Calculated properties

Ga7In3Zn2 [P2/m, No. 10] by r2SCAN meta-GGA => zinc 3d density of states at the Fermi energy per eV per zinc atom 0.014, indium 5s density of states at the Fermi energy per eV per indium atom 0.13, indium 5p density of states at the Fermi energy per eV per indium atom 0.28, gallium 4s density of states at the Fermi energy per eV per gallium atom 0.082, gallium 4p density of states at the Fermi energy per eV per gallium atom 0.33
Sc6C2O3N [C2/m, No. 12] by r2SCAN meta-GGA => scandium 3d density of states at the Fermi energy per eV per scandium atom 0.25, carbon 2p density of states at the Fermi energy per eV per carbon atom 0.043, oxygen 2p density of states at the Fermi energy per eV per oxygen atom 0.027, nitrogen 2p density of states at the Fermi energy per eV per nitrogen atom 0.027
La3CO2 [Fddd] by r2SCAN meta-GGA => lanthanum 5d density of states at the Fermi energy per eV per lanthanum atom 0.37, lanthanum 4f density of states at the Fermi energy per eV per lanthanum atom 0.056, carbon 2p density of states at the Fermi energy per eV per carbon atom 0.082, oxygen 2p density of states at the Fermi energy per eV per oxygen atom 0.030
Ir4YLa [F-43m, No. 216] by r2SCAN meta-GGA => lanthanum 5d density of states at the Fermi energy per eV per lanthanum atom 0.40, lanthanum 4f density of states at the Fermi energy per eV per lanthanum atom 0.028, yttrium 4d density of states at the Fermi energy per eV per yttrium atom 0.16, iridium 5d density of states at the Fermi energy per eV per iridium atom 0.41
ZnYGe [P63/mmc, No. 194] by r2SCAN meta-GGA => yttrium 4d density of states at the Fermi energy per eV per yttrium atom 0.38, zinc 3d density of states at the Fermi energy per eV per zinc atom 0.008, germanium 4s density of states at the Fermi energy per eV per germanium atom 0.004, germanium 4p density of states at the Fermi energy per eV per germanium atom 0.080
MgZrPt2Zn2 [P-3m1] by r2SCAN meta-GGA => zirconium 4d density of states at the Fermi energy per eV per zirconium atom 1.29, platinum 5d density of states at the Fermi energy per eV per platinum atom 0.26, zinc 3d density of states at the Fermi energy per eV per zinc atom 0.011
InCuTi2 [P4/mmm, No. 123] by r2SCAN meta-GGA => titanium 3d density of states at the Fermi energy per eV per titanium atom 0.91, copper 3d density of states at the Fermi energy per eV per copper atom 0.13, indium 5s density of states at the Fermi energy per eV per indium atom 0.019, indium 5p density of states at the Fermi energy per eV per indium atom 0.15
Cu2Mg4Y [Cmmm, No. 65] by r2SCAN meta-GGA => yttrium 4d density of states at the Fermi energy per eV per yttrium atom 1.20, copper 3d density of states at the Fermi energy per eV per copper atom 0.088